compound & space group & system & functional & remark & result & experiment \\
\hline
gas-phase dissociation GaMe(tBu)⁻ → Ga(tBu) + CH3⁻ & - & - & ωB97M-V//ωB97X-D3(BJ) & not checked against measurements & dissociation energy at 0 K 2.51 eV & - \\
antipolar orthorhombic (Pbca) HfO2 with Sr on 3.12% of the cation sites and compensating vacancies on 1.56% of the O sites & - & clamped to the polar phase's (001) plane at +3% biaxial strain, in its own lowest orientation, one quasi-random Hf31SrO63 cell & DFT (PBEsol) & not checked against measurements & shortest edge of the pseudocubic cell 4.888 Å; middle edge of the pseudocubic cell 5.174 Å; longest edge of the pseudocubic cell 5.397 Å & - \\
intermediate in the aqueous cleavage of the Si-O bond of Si(CH=CH2)(OH)2-OSiH3 (a cluster model of a low-k film or a silane's monolayer) by OH⁻ & - & 3 further explicit waters, etchant at 1 mol/L, associative path; at this point: adduct & B3LYP-D4/C-PCM & - & Si-O distance (bond to the leaving group) 1.774 Å & - \\
4.5×10²⁰ cm⁻³ N-doped SiC (polytype 3C, F-43m, Si-site dopant fraction 0.926%) & - & periodic dopant array, charge state q = 0, cell fixed to the undoped r2SCAN lattice, local symmetry 3m, no SOC & TASK on r2SCAN geometries & not checked against measurements & share of the conduction band edge on N 1.5 %; spin splitting of the conduction band edge (minority minus majority) -0.031 eV & - \\
reaction Zr(CH3)Cp2* → Zr(CH3)(Cp)* + (Cp)* on Si-terminated ZrSi2(021) (axes c < a < b) & - & - & harmonic transition-state theory on r2SCAN+rVV10//rev-vdW-DF2 & the same calculation in rev-vdW-DF2 missed its lab check on barriers; DFT didn't follow the whole path; further bonds break past the saddle & log10 of the forward rate constant in s⁻¹ (200 °C) 5.4; log10 of the forward rate constant in s⁻¹ (300 °C) 6.9; log10 of the forward rate constant in s⁻¹ (400 °C) 7.9; log10 of the backward rate constant in s⁻¹ (300 °C, per site at unit coverages) 4.4 & - \\
amorphous Si3N4 with 4.3 NH2 and 4.3 NH per nm² & - & reaction C2F3O2* + H2O → CF3COOH + OH* at a full inhibitor layer of CF3COOH (bound by CF3COOH + NH2* → C2O2F3* + NH3; 3.4 per nm²), 1.16 nm² cell & HSE06-D3(BJ)//r2SCAN+rVV10 & r2SCAN+rVV10 missed its lab check on layers' densities and losses; a higher saddle may lie on the way; its edge-sharing tetrahedra may be unusually reactive; one patch of a glass that a learned potential made; the slab has a lower form & activation barrier (from the adsorbed state) 0.88 eV; transition-state energy (relative to the separated reactants) 0.31 eV & - \\
amorphous InGaZnO4 of low density (4.75 g/cm³) & - & O atom (bonded to 3 In and 1 Zn; to 2 In and 1 Zn without the defect; 3.44 Å from the defect) at interstitial H (charge +1; as a hydroxyl; nearest metals In at 2.6 Å, In at 2.6 Å, Ga at 2.8 Å, Zn at 3.4 Å and In at 3.5 Å) & r2SCAN meta-GGA & not checked against measurements; a learned potential made the glass; without the cell's charged background, about 0.2 eV higher per unit of positive charge; with the core hole its sign may differ & initial-state O 1s binding-energy shift (relative to its element's mean in the defect-free film) -0.47 eV; initial-state O 1s binding-energy shift (relative to the same atom without the defect) 0.12 eV & - \\
amorphous SiO2 with 4.1×10¹⁴ OH/cm² & - & reaction O-[C5H13O2Si]* + MoO2Cl2 → O-MoOCl2(O[C5H13O2Si])* at a full inhibitor layer of trimethoxy(propyl)silane (bound by Si(nPr)(OMe)3 + H* → SiC5H13O2* + CH4O; 2.8 per nm²), less one molecule per cell,, lateral cell area: 1.45 nm² & rev-vdW-DF2//r2SCAN+rVV10 & not checked against measurements; one patch of a glass that a learned potential made; the slab has a lower form & reaction energy (from the separated reactants to the adsorbed products) 0.00 eV & - \\
amorphous In-Ga oxide (In:Ga = 2:1) & - & In atom (neighbours O at 2.04, 2.08, 2.16 and 2.51 Å; nearest metal In at 3.10 Å; 1.86 Å from the defect) with the most spin in its sphere at an O vacancy (charge +1; the missing O was bonded to 3 In and 1 Ga; nearest metals In at 1.9 Å, In at 2.1 Å, Ga at 2.2 Å, In at 2.7 Å and Ga at 3.3 Å) & LAK on r2SCAN geometries & a learned potential made the glass; this form is never the stable one in HSE06 & net s spin on the atom (in its PAW sphere) 0.118 electrons; net p spin on the atom (in its PAW sphere) 0.093 electrons; net d spin on the atom (in its PAW sphere) 0.004 electrons & - \\
Si-terminated PtSi(011) slab (axes b < a < c) carrying adsorbed CHCHCHCHCH & - & - & rev-vdW-DF2 & this method missed its lab check & formation energy (against CH4(g) and H2(g)) 5.09 eV & - \\
the reaction Ni(CH2CHCH2)2* → Ni(CH2CHCH2)* + CH2CHCH2* on Si-terminated NiSi2(111) & - & - & harmonic transition-state theory on optB88-vdW//rev-vdW-DF2 & the same calculation in rev-vdW-DF2 missed its lab check on barriers & log10 of the forward rate constant in s⁻¹ (200 °C) 11.5; log10 of the forward rate constant in s⁻¹ (300 °C) 11.8; log10 of the forward rate constant in s⁻¹ (400 °C) 12.0; log10 of the backward rate constant in s⁻¹ (300 °C, per site at unit coverages) 8.6; log10 of the reaction probability per collision from the gas (300 °C) 0.0 & - \\
amorphous In-Ga-Zn-O (In:Ga:Zn = 2:1:2) & - & Zn atom (neighbours O at 1.97, 2.03, 2.03 and 2.09 Å; nearest metal In at 2.90 Å; 2.15 Å from the defect) at an O vacancy (charge +2; the missing O was bonded to 1 Ga and 3 Zn; nearest metals Ga at 2.1 Å, Zn at 2.2 Å, Zn at 2.3 Å, Zn at 2.7 Å and Zn at 3.2 Å) & LAK ΔSCF on r2SCAN geometries & not checked against measurements; a learned potential made the glass; includes a lasting rearrangement of the glass; without the cell's charged background, about 0.2 eV higher per unit of positive charge & core-level Zn 2p binding-energy shift (relative to its element's mean in the defect-free film) 0.37 eV & - \\
Ge–Sn bond cleavage in Ge(OH)3-SnH3 (a cluster model of GeSn) by OH⁻ in aqueous solution & - & plus 3 explicit H2O, etchant conc. 1 M, proceeding associatively & PBE0-D3(BJ)/SMD//B3LYP-D4 & this method missed its lab check & Gibbs energy of the reactant complex relative to the separated reactants (25 °C) 6.6 kJ/mol; Gibbs energy of the first transition state relative to the separated reactants (Ge-O forms, 25 °C) 35.2 kJ/mol; Gibbs energy of the first intermediate relative to the separated reactants (adduct, 25 °C) 23.2 kJ/mol; Gibbs energy of the second transition state relative to the separated reactants (Ge-Sn breaks, 25 °C) 48.2 kJ/mol; Gibbs energy of the second intermediate relative to the separated reactants (with the bond broken and a new group on the center, 25 °C) 28.5 kJ/mol; Gibbs energy of the third transition state relative to the separated reactants (H transfer, 25 °C) 70.9 kJ/mol & - \\
WSi2 (tungsten silicide) & #139 & (101) facet, outer planes as cut: Si/Si/W/Si at depths of 0.0/1.0/2.0/3.0 Å, axes: 3.2 × 3.2 × 7.9 Å & r2SCAN+rVV10//rev-vdW-DF2 & not checked against measurements & work function 5.79 eV & WSi2 (I4/mmm): work function 4.62 eV \\
freestanding (011)-oriented HfO2 thin film 8 cation layers thick, cut from the ferroelectric orthorhombic Pca2_1 phase & - & P ∥ c, 1 H2O(ads) per face and 1 H⁺ transferred (+ face → − face) per 37 Å² cell & one-shot HSE06 on r2SCAN+rVV10 orbitals and geometries & not checked against measurements & surface energy (mean of both faces, relative to the crystal and free H2O at 0 K) 0.82 J/m2; energy relative to the bulk monoclinic (P21/c) phase and free H2O at 0 K 308.4 meV per cation; energy of the crystal that it was cut from relative to the bulk monoclinic (P21/c) phase 71.9 meV per cation & - \\
the gas-phase dissociative electron attachment e⁻ + WCl5(NH2) → WCl4(NH2)⁻ + Cl & - & - & B2GP-PLYP-D3(BJ)//ωB97X-D3(BJ) & not checked against measurements & thermochemical threshold energy at 0 K -0.73 eV & - \\
reaction Mo(CO)6* → Mo(CO)5* + CO* on Si-terminated tetragonal MoSi2(112) precovered with 15.7 Si per nm² & - & simulation cell of 1.65 nm² in the surface plane & optB88-vdW//rev-vdW-DF2 & the same calculation in rev-vdW-DF2 missed its lab check on clean surfaces' barriers; the barrier may be far too high, as the path may not begin at the reactant's lowest pose; the surface itself rearranges; the layer rearranges into a lower form than its reference; the search may have missed a lower arrangement of the layer; the layer is metastable; the barrier may be far too high, as the top wasn't joined to the reactant; no saddle, as the path falls straight to the products & energy of the proposed path's top relative to the gas-phase reactant -0.91 eV & - \\
Σ21 (4-21)[11-2] symmetric tilt grain boundary in CsCl-type RuAl & - & - & PBEsol + Landauer transport & the same calculation in r2SCAN missed its lab check on pure metals' clean boundaries & specific resistance 1.24 fΩ m²; mean electron reflection probability 62.5 %; Landauer conductance per area 0.5057 ×10¹⁵ S/m² & - \\
acetone adsorbed on TiN(111), with a full layer of NH in the places of the next N & - & molecular adsorption, coverage 1.08 nm⁻² & r2SCAN+rVV10 & an idealized termination & net Bader charge on the adsorbate -0.02 e; work function change on adsorption -0.04 eV & - \\
CH2C(CH2)NC(CH2)N on Ni-terminated δ-Ni2Si(100), indexed with b < a < c & - & - & optB88-vdW//rev-vdW-DF2 & the same calculation in rev-vdW-DF2 missed its lab check & formation energy (against CH4(g), NH3(g) and H2(g)) 6.08 eV & - \\
NO* on Ni(111) & - & simulation cell of 0.85 nm² in the surface plane & RPBE//rev-vdW-DF2 & not checked against measurements & mean adsorption energy per adsorbate (negative if bound) (14.2 per nm²) -1.31 eV; mean adsorption energy per adsorbate (negative if bound) (15.3 per nm²) -1.14 eV & - \\
bare W(110) & - & ordered monolayer of the phosphonic acid C8H19O3P (R-PO(OH)2 → RPO3* + H2, R = octyl), 4.04 molecules per nm², 2 per cell & r2SCAN+rVV10 on rev-vdW-DF2 geometries & not checked against measurements & reaction energy per molecule (from the uncoated surface and the gas, negative if favourable) -4.11 eV; work function of the uncoated surface 5.02 eV & - \\
silicon (100) surface in the 2×1 reconstruction with one fluorine atom at each end of every dimer & - & etch step F2(g) → F (on a further Si and a further Si) + F (on a further Si), with the surface's Si-Si parted (the first reaction of F2 near the C-Si back bond of (*Si)CF3; once the site has reacted with 2 F2; C in place of the reacting Si atom), periodic slab with a lateral area of 1.18 nm² & r2SCAN+rVV10 & - & zero-point correction to the adsorption energy before reaction 0.02 eV; zero-point correction to the reaction energy (from the separated reactants to the product) 0.06 eV & - \\
aqueous half-reaction [CrF2(H2O)4]⁺ + e⁻ ⇌ [CrF2(H2O)3] + H2O & - & - & ωB97M-V/SMD//B3LYP-D4 with no outer waters and a literature proton hydration energy & this method missed its lab check; the method's mean absolute error on like measurements is 0.49 V & standard reduction potential vs SHE -0.35 V & - \\